First-principles data

When a two-dimensional (2D) nanosheet of Bi$_{4}$Sb$_{2}$S$_{9}$ is calculated with LAK, the electron affinity is 4.9 eV.

We ran GGA-PBE on the (100) surface of GeSi4 (space group C2/m) (5.6 Å film, hydrogen-capped) and found that its electron affinity is 3.3 eV.

When a two-dimensional (2D) nanosheet of tetragonal ordered Sn$_{0.5}$Ge$_{0.5}$S$_{2}$ (space group I4$_{1}$/a, No. 88) (3 layers) is calculated with r²SCAN, the electron affinity is 4.6 eV.

We ran PBE0@PBE on a two-dimensional (2D) nanosheet of monoclinic ordered Bi$_{2}$S$_{1.5}$Se$_{1.5}$ (space group Pm, No. 6) (2 layers) (remark: doubtful) and found that its electron affinity is 3.9 eV.